CrO4P (space group Cmcm), under 15 GPa
functional: r2SCAN meta-GGA
bulk modulus K: 201 GPa